- trigonal Ge₂SbGaTe₂Se₃ (space group P3m1, no. 156): rVV10 (remark: doubtful: the cell and its end members may not have kept one structure) energy of mixing from Ge2SbGaTe5 and Ge2SbGaSe5 in the P3m1 structure 14.23 meV/atom